Computed values

PBEsol run on diamond cubic Si [Fd-3m], (110) surface, 9.6 Å film, hydrogen-capped finished: slab thickness between the outermost non-H nuclei = 7.657 Å, shortest distance between non-H atoms = 2.345 Å
PBE run on ST12 Ge, (001) face, film thickness: 5.3 Å, termination: H finished: slab thickness between the outermost non-H nuclei = 3.998 Å, shortest distance between non-H atoms = 2.442 Å